Computed values

| compound | case | functional | remark | result |
|---|---|---|---|---|
| Zr-O bond breaking by acid hydrolysis (H₃O⁺, aqueous) in the Zr(OH)₃-OZr(OH)₃ cluster model of ZrO₂ | no further explicit waters, etchant at 1 mol/L, hydrolysis | ωB97M-V/SMD//B3LYP-D4 | this method missed its lab check; the metal has fewer neighbors than in many solids, so may react far more easily than its film; the metal may hold too few waters; with so few waters the barrier may be far off; ωB97M-V's barriers on metals are below measured ones; forms with a further bridge, which can be much lower, were left out | maximum Gibbs energy rise from the reactants or any minimum to a later transition state at 25 °C 61.1 kJ mol⁻¹; log10 k (Eyring, per bond, k in s⁻¹, 25 °C, 1 M etchant) 2.1 |
| oxidation of the Al–N bond in the AlN cluster model Al(OH)₂(H₂O)-NH₂ by H₂O₂ in aqueous solution | 3 further explicit waters, etchant at 1 mol/L, multistep oxidation | ωB97M-V/C-PCM//B3LYP-D4 | this method missed its lab check; probably too high, as this functional overestimates saddles with a long O-O bond; the metal has fewer neighbors than in many solids, so may react far more easily than its film; the metal may hold too few waters; ωB97M-V's barriers on metals are below measured ones | maximum Gibbs energy rise from the reactants or any minimum to a later transition state at 25 °C 140.2 kJ mol⁻¹; log10 k (Eyring, per bond, k in s⁻¹, 25 °C, 1 M etchant) -11.8 |
| rupture of the Si–N linkage of Si(NHSiH₃)₂(NH₂)-NH₂, a molecular model of silicon nitride, by F⁻ together with NH₄⁺ in aqueous medium | 3 further explicit waters, etchant at 1 mol/L, its parts already together, an alternative to the lowest path found, associative path | ωB97M-V/SMD//B3LYP-D4 | this method missed its lab check; ωB97M-V's Si-N barriers are far below those from measured etch rates | maximum Gibbs energy rise from the reactants or any minimum to a later transition state at 25 °C 44.1 kJ mol⁻¹ |
| Si–O bond cleavage in Si(OH)₂F-OH by H2O in the aqueous phase | 3 further explicit waters, in pure water, associative path | DLPNO-CCSD(T)/CBS//B3LYP-D4 plus ωB97M-V/SMD solvation | this method missed its lab check | maximum Gibbs energy rise from the reactants or any minimum to a later transition state at 25 °C 70.7 kJ mol⁻¹; log10 k (Eyring, per bond, k in s⁻¹, 25 °C, pure water) 0.4 |
| aqueous cleavage of the Si-C bond of Si(OH)2-CH2 in the ring Si(OH)2CH2(SiH2CH2) (a cluster model of SiC or SiCO) by HF | 3 further explicit waters, etchant at 1 mol/L, an alternative to the lowest path found, dissociative path | ωB97M-V/C-PCM//B3LYP-D4 | this method missed its lab check; rough, as a constrained structure stands in for a saddle | maximum Gibbs energy rise from the reactants or any minimum to a later transition state at 25 °C 122.2 kJ mol⁻¹ |
| aqueous silicon oxynitride etch step in which water breaks the Si-N bond of the model cluster Si(OSiH₃)(NH₂)₂-NHSiH₃ with the help of NH₃ | 3 further explicit waters, etchant at 1 mol/L, associative path | PBE0-D3(BJ)/SMD//B3LYP-D4 | this method missed its lab check; probably overstates the barrier, as another protonated group would leave first; ωB97M-V's Si-N barriers are far below those from measured etch rates | maximum Gibbs energy rise from the reactants or any minimum to a later transition state at 25 °C 48.4 kJ mol⁻¹; log10 k (Eyring, per bond, k in s⁻¹, 25 °C, 1 M etchant) 4.3 |
| acid hydrolysis of the Si–Br bond in Si(SiH₃)₃–Br (a cluster model of halogen-etched silicon) by H₃O⁺ in aqueous solution | no further explicit waters, etchant at 1 mol/L, direct path with no adduct | LC-ωPBE-D3(BJ)/SMD//B3LYP-D4 | this method missed its lab check; with so few waters the barrier may be far off | maximum Gibbs energy rise from the reactants or any minimum to a later transition state at 25 °C 207.3 kJ mol⁻¹; log10 k (Eyring, per bond, k in s⁻¹, 25 °C, 1 M etchant) -23.5 |
| Sn-O bond-breaking reaction in aqueous etching of Sn silicate by the F⁻ ion (cluster model Sn(OH)₃-OSi(OH)₃) | 3 further explicit waters, etchant at 1 mol/L, a path on which the metal first binds the new group | PBE0-D3(BJ)/SMD//B3LYP-D4 | this method missed its lab check; the metal has fewer neighbors than in many solids, so may react far more easily than its film; the metal may hold too few waters; ωB97M-V's barriers on metals are below measured ones; forms with a further bridge, which can be much lower, were left out | maximum Gibbs energy rise from the reactants or any minimum to a later transition state at 25 °C 39.0 kJ mol⁻¹; log10 k (Eyring, per bond, k in s⁻¹, 25 °C, 1 M etchant) 6.0 |